First-principles data

Formula, Space group, Method, Remark, Total magnetic moment per atom [μB/atom]
CaZn7O8, P3m1, r²SCAN, -, 0.0
Bi6Sb3As, "R3m, No. 160", HSE06+D3, -, 0.0
PrNa3N, "P4/nmm, No. 129", r²SCAN, 4f moments left out, 0.0
NbAlMg2O6, "R3, No. 146", r²SCAN, -, 0.0